Computed values

[scalar-relativistic CCSD(T)] pair of neutral Nb and W atoms in vacuum, lowest electronic state found, relative to the separate atoms (remark: not checked against measurements): interatomic potential energy U(r) at r = 0.9 Å = 359.6 eV, interatomic potential energy U(r) at r = 1 Å = 213.7 eV
[scalar-relativistic CCSD(T)] pair of neutral Ga and Ag atoms in vacuum, lowest electronic state found, relative to the separate atoms (remark: not checked against measurements): interatomic potential energy U(r) at r = 0.7 Å = 665.3 eV, interatomic potential energy U(r) at r = 0.8 Å = 408.0 eV, interatomic potential energy U(r) at r = 0.9 Å = 257.5 eV, interatomic potential energy U(r) at r = 1 Å = 164.3 eV, interatomic potential energy U(r) at r = 1.1 Å = 103.3 eV, interatomic potential energy U(r) at r = 1.2 Å = 64.30 eV
[scalar-relativistic LDA] pair of neutral Ti and Tl atoms in vacuum, lowest electronic state found, relative to the separate atoms (remark: not checked against measurements): interatomic potential energy U(r) at r = 0.7 Å = 748.6 eV, interatomic potential energy U(r) at r = 0.8 Å = 445.4 eV, interatomic potential energy U(r) at r = 0.9 Å = 276.1 eV
[scalar-relativistic MP2] an isolated pair of neutral F and Xe atoms, lowest electronic state found, relative to the separate atoms (remark: not checked against measurements): interatomic potential energy U(r) at r = 1.1 Å = 48.54 eV, interatomic potential energy U(r) at r = 1.2 Å = 29.46 eV, interatomic potential energy U(r) at r = 1.3 Å = 17.93 eV, interatomic potential energy U(r) at r = 1.4 Å = 10.92 eV, interatomic potential energy U(r) at r = 1.5 Å = 6.597 eV, interatomic potential energy U(r) at r = 1.6 Å = 3.883 eV
[scalar-relativistic Hartree-Fock] pair of neutral K and Tl atoms in vacuum, lowest electronic state found, relative to the separate atoms (remark: not checked against measurements; lacks spin-orbit coupling, which matters here): interatomic potential energy U(r) at r = 2.8 Å = 0.588 eV, interatomic potential energy U(r) at r = 3 Å = 0.209 eV
[scalar-relativistic ωB97M-V] an isolated pair of neutral Zr and La atoms, lowest electronic state found, relative to the separate atoms (remark: not checked against measurements): interatomic potential energy U(r) at r = 1.4 Å = 50.47 eV, interatomic potential energy U(r) at r = 1.5 Å = 32.31 eV, interatomic potential energy U(r) at r = 1.6 Å = 20.21 eV, interatomic potential energy U(r) at r = 1.8 Å = 6.294 eV, interatomic potential energy U(r) at r = 2 Å = 0.368 eV, interatomic potential energy U(r) at r = 2.2 Å = -1.821 eV
[scalar-relativistic PBE0] an isolated pair of neutral Cd and La atoms, lowest electronic state found, relative to the separate atoms (remark: not checked against measurements): interatomic potential energy U(r) at r = 1.4 Å = 55.17 eV, interatomic potential energy U(r) at r = 1.5 Å = 38.39 eV, interatomic potential energy U(r) at r = 1.6 Å = 26.87 eV, interatomic potential energy U(r) at r = 1.8 Å = 13.42 eV, interatomic potential energy U(r) at r = 2 Å = 6.676 eV, interatomic potential energy U(r) at r = 2.2 Å = 3.112 eV
[scalar-relativistic r²SCAN] pair of neutral S and Te atoms in vacuum, lowest electronic state found, relative to the separate atoms (remark: not checked against measurements; the basis may hold a barely bound electron too tightly): interatomic potential energy U(r) at r = 0.4 Å = 2797.0 eV
[scalar-relativistic ωB97M-V] isolated system of two neutral niobium atoms, lowest electronic state found, relative to the separate atoms (remark: not checked against measurements): interatomic potential energy U(r) at r = 0.7 Å = 821.8 eV, interatomic potential energy U(r) at r = 0.8 Å = 502.6 eV, interatomic potential energy U(r) at r = 0.9 Å = 304.0 eV, interatomic potential energy U(r) at r = 1 Å = 182.1 eV, interatomic potential energy U(r) at r = 1.1 Å = 108.7 eV, interatomic potential energy U(r) at r = 1.2 Å = 64.11 eV
[scalar-relativistic ωB97M-V] pair of neutral Be and N atoms in vacuum, lowest electronic state found, relative to the separate atoms (remark: not checked against measurements): interatomic potential energy U(r) at r = 0.05 Å = 5947.0 eV, interatomic potential energy U(r) at r = 0.07 Å = 3829.7 eV, interatomic potential energy U(r) at r = 0.1 Å = 2328.8 eV, interatomic potential energy U(r) at r = 0.125 Å = 1667.0 eV, interatomic potential energy U(r) at r = 0.15 Å = 1243.3 eV, interatomic potential energy U(r) at r = 0.2 Å = 742.4 eV
[scalar-relativistic LDA] an isolated pair of neutral Cu and Pd atoms, lowest electronic state found, relative to the separate atoms (remark: not checked against measurements): interatomic potential energy U(r) at r = 1.3 Å = 30.58 eV, interatomic potential energy U(r) at r = 1.4 Å = 17.97 eV, interatomic potential energy U(r) at r = 1.5 Å = 9.987 eV, interatomic potential energy U(r) at r = 1.6 Å = 4.952 eV, interatomic potential energy U(r) at r = 1.8 Å = -0.131 eV, interatomic potential energy U(r) at r = 2 Å = -1.926 eV
[scalar-relativistic Hartree-Fock] pair of neutral Ne and Ba atoms in vacuum, lowest electronic state found, relative to the separate atoms (remark: not checked against measurements): interatomic potential energy U(r) at r = 3.25 Å = 0.186 eV, interatomic potential energy U(r) at r = 3.5 Å = 0.136 eV
[scalar-relativistic Hartree-Fock] pair of neutral K and Ca atoms in vacuum, lowest electronic state found, relative to the separate atoms (remark: not checked against measurements): interatomic potential energy U(r) at r = 3 Å = 1.116 eV, interatomic potential energy U(r) at r = 3.25 Å = 0.659 eV, interatomic potential energy U(r) at r = 3.5 Å = 0.353 eV, interatomic potential energy U(r) at r = 3.75 Å = 0.165 eV
[scalar-relativistic r²SCAN] an isolated pair of neutral Ni and Br atoms, lowest electronic state found, relative to the separate atoms (remark: not checked against measurements): interatomic potential energy U(r) at r = 0.6 Å = 867.3 eV, interatomic potential energy U(r) at r = 0.7 Å = 504.7 eV, interatomic potential energy U(r) at r = 0.8 Å = 290.9 eV, interatomic potential energy U(r) at r = 0.9 Å = 167.1 eV, interatomic potential energy U(r) at r = 1 Å = 99.05 eV, interatomic potential energy U(r) at r = 1.1 Å = 60.21 eV
[scalar-relativistic MP2] pair of neutral Rb and Bi atoms in vacuum, lowest electronic state found, relative to the separate atoms (remark: not checked against measurements): interatomic potential energy U(r) at r = 1 Å = 290.0 eV
[scalar-relativistic PBE0] pair of neutral P and Cl atoms in vacuum, lowest electronic state found, relative to the separate atoms (remark: not checked against measurements): interatomic potential energy U(r) at r = 0.15 Å = 9223.1 eV, interatomic potential energy U(r) at r = 0.2 Å = 5320.2 eV, interatomic potential energy U(r) at r = 0.25 Å = 3344.6 eV, interatomic potential energy U(r) at r = 0.3 Å = 2270.4 eV, interatomic potential energy U(r) at r = 0.35 Å = 1650.2 eV, interatomic potential energy U(r) at r = 0.4 Å = 1201.1 eV
[scalar-relativistic CCSD(T)] an isolated pair of neutral Ti and Y atoms, lowest electronic state found, relative to the separate atoms (remark: not checked against measurements): interatomic potential energy U(r) at r = 0.8 Å = 316.7 eV, interatomic potential energy U(r) at r = 0.9 Å = 195.2 eV, interatomic potential energy U(r) at r = 1 Å = 124.8 eV, interatomic potential energy U(r) at r = 1.1 Å = 80.04 eV, interatomic potential energy U(r) at r = 1.2 Å = 51.67 eV, interatomic potential energy U(r) at r = 1.3 Å = 33.32 eV
[scalar-relativistic PBE0] an isolated pair of neutral N and Al atoms, lowest electronic state found, relative to the separate atoms (remark: not checked against measurements): interatomic potential energy U(r) at r = 1.3 Å = 2.458 eV, interatomic potential energy U(r) at r = 1.4 Å = 0.116 eV, interatomic potential energy U(r) at r = 1.5 Å = -1.258 eV
[scalar-relativistic MP2] pair of neutral Zn and Pt atoms in vacuum, lowest electronic state found, relative to the separate atoms (remark: not checked against measurements; lacks spin-orbit coupling, which matters here): interatomic potential energy U(r) at r = 1.6 Å = 8.253 eV, interatomic potential energy U(r) at r = 1.8 Å = 1.156 eV, interatomic potential energy U(r) at r = 2 Å = -1.367 eV
[scalar-relativistic CCSD(T)] pair of neutral V and Co atoms in vacuum, lowest electronic state found, relative to the separate atoms (remark: not checked against measurements): interatomic potential energy U(r) at r = 0.7 Å = 289.1 eV, interatomic potential energy U(r) at r = 0.8 Å = 163.7 eV, interatomic potential energy U(r) at r = 0.9 Å = 95.20 eV, interatomic potential energy U(r) at r = 1 Å = 54.69 eV, interatomic potential energy U(r) at r = 1.1 Å = 30.36 eV, interatomic potential energy U(r) at r = 1.5 Å = 1.037 eV
[scalar-relativistic Hartree-Fock] an isolated pair of neutral H and Cu atoms, lowest electronic state found, relative to the separate atoms (remark: not checked against measurements): interatomic potential energy U(r) at r = 0.6 Å = 30.99 eV, interatomic potential energy U(r) at r = 0.7 Å = 17.45 eV, interatomic potential energy U(r) at r = 0.8 Å = 9.834 eV, interatomic potential energy U(r) at r = 0.9 Å = 5.299 eV, interatomic potential energy U(r) at r = 1 Å = 2.528 eV, interatomic potential energy U(r) at r = 1.1 Å = 0.826 eV
[scalar-relativistic MP2] pair of neutral Na and Ta atoms in vacuum, lowest electronic state found, relative to the separate atoms (remark: not checked against measurements; lacks spin-orbit coupling, which matters here): interatomic potential energy U(r) at r = 2 Å = 2.145 eV, interatomic potential energy U(r) at r = 2.4 Å = 0.060 eV, interatomic potential energy U(r) at r = 2.6 Å = -0.320 eV
[scalar-relativistic PBE0] pair of neutral Kr and Ir atoms in vacuum, lowest electronic state found, relative to the separate atoms (remark: not checked against measurements; lacks spin-orbit coupling, which matters here): interatomic potential energy U(r) at r = 1.1 Å = 142.6 eV, interatomic potential energy U(r) at r = 1.2 Å = 90.54 eV, interatomic potential energy U(r) at r = 1.3 Å = 57.94 eV, interatomic potential energy U(r) at r = 1.4 Å = 37.20 eV, interatomic potential energy U(r) at r = 1.5 Å = 23.84 eV, interatomic potential energy U(r) at r = 1.6 Å = 15.23 eV
[scalar-relativistic Hartree-Fock] pair of neutral Li and Ba atoms in vacuum, lowest electronic state found, relative to the separate atoms (remark: not checked against measurements): interatomic potential energy U(r) at r = 2.4 Å = 1.307 eV, interatomic potential energy U(r) at r = 2.6 Å = 0.830 eV, interatomic potential energy U(r) at r = 2.8 Å = 0.501 eV, interatomic potential energy U(r) at r = 3 Å = 0.295 eV
[scalar-relativistic MP2] an isolated pair of neutral P and Sc atoms, lowest electronic state found, relative to the separate atoms (remark: not checked against measurements; less sure, as one determinant describes the pair poorly): interatomic potential energy U(r) at r = 0.3 Å = 2745.2 eV, interatomic potential energy U(r) at r = 1.3 Å = 19.50 eV
[scalar-relativistic Hartree-Fock] pair of neutral Ti and Cr atoms in vacuum, lowest electronic state found, relative to the separate atoms (remark: not checked against measurements): interatomic potential energy U(r) at r = 0.5 Å = 1004.7 eV, interatomic potential energy U(r) at r = 0.6 Å = 534.5 eV, interatomic potential energy U(r) at r = 0.7 Å = 289.4 eV, interatomic potential energy U(r) at r = 0.8 Å = 166.4 eV, interatomic potential energy U(r) at r = 0.9 Å = 100.1 eV, interatomic potential energy U(r) at r = 1 Å = 63.37 eV
[scalar-relativistic LDA] pair of neutral F and Ni atoms in vacuum, lowest electronic state found, relative to the separate atoms (remark: not checked against measurements): interatomic potential energy U(r) at r = 0.4 Å = 962.3 eV, interatomic potential energy U(r) at r = 0.45 Å = 666.5 eV, interatomic potential energy U(r) at r = 0.5 Å = 471.2 eV, interatomic potential energy U(r) at r = 0.6 Å = 250.1 eV, interatomic potential energy U(r) at r = 0.7 Å = 141.5 eV, interatomic potential energy U(r) at r = 0.8 Å = 82.72 eV
[scalar-relativistic LDA] pair of neutral Ni and Zr atoms in vacuum, lowest electronic state found, relative to the separate atoms (remark: not checked against measurements): interatomic potential energy U(r) at r = 0.6 Å = 988.0 eV, interatomic potential energy U(r) at r = 0.7 Å = 533.0 eV, interatomic potential energy U(r) at r = 0.8 Å = 295.2 eV, interatomic potential energy U(r) at r = 0.9 Å = 169.8 eV, interatomic potential energy U(r) at r = 1 Å = 99.98 eV, interatomic potential energy U(r) at r = 1.1 Å = 58.79 eV
[scalar-relativistic ωB97M-V] pair of neutral Sr and Os atoms in vacuum, lowest electronic state found, relative to the separate atoms (remark: not checked against measurements; lacks spin-orbit coupling, which matters here): interatomic potential energy U(r) at r = 1.1 Å = 140.9 eV, interatomic potential energy U(r) at r = 1.2 Å = 87.93 eV, interatomic potential energy U(r) at r = 1.3 Å = 54.82 eV, interatomic potential energy U(r) at r = 1.4 Å = 33.86 eV, interatomic potential energy U(r) at r = 1.5 Å = 20.57 eV, interatomic potential energy U(r) at r = 1.6 Å = 12.26 eV
[scalar-relativistic MP2] pair of neutral Kr and Re atoms in vacuum, lowest electronic state found, relative to the separate atoms (remark: not checked against measurements; lacks spin-orbit coupling, which matters here): interatomic potential energy U(r) at r = 3 Å = 0.266 eV, interatomic potential energy U(r) at r = 3.25 Å = 0.110 eV, interatomic potential energy U(r) at r = 3.5 Å = 0.028 eV, interatomic potential energy U(r) at r = 3.75 Å = -0.012 eV
[scalar-relativistic PBE0] pair of neutral Se and Xe atoms in vacuum, lowest electronic state found, relative to the separate atoms (remark: not checked against measurements): interatomic potential energy U(r) at r = 0.7 Å = 908.8 eV, interatomic potential energy U(r) at r = 0.8 Å = 553.7 eV, interatomic potential energy U(r) at r = 0.9 Å = 346.4 eV, interatomic potential energy U(r) at r = 1 Å = 225.6 eV, interatomic potential energy U(r) at r = 1.1 Å = 151.7 eV, interatomic potential energy U(r) at r = 1.2 Å = 103.7 eV
[scalar-relativistic LDA] pair of neutral Cr and W atoms in vacuum, lowest electronic state found, relative to the separate atoms (remark: not checked against measurements; lacks spin-orbit coupling, which matters here): interatomic potential energy U(r) at r = 1.6 Å = -3.195 eV, interatomic potential energy U(r) at r = 1.8 Å = -4.819 eV, interatomic potential energy U(r) at r = 2 Å = -4.343 eV